DFT-r2SCAN predicts that the (103) surface plane of tetragonal BaCu₂S₂ (Cu termination above S) has a surface energy γ of 0.45 J/m^2.